Simulation summary

At the DD-PBE0 level, triclinic C16H22Br6F2Sb2Sn (P-1) shows a theoretical Eg of 3.47 eV. According to HSE06, trigonal CaRhO6Br (P312) (+2.4% isotropic strain within the (0001) plane) has a theoretical Eg of 2.40 eV.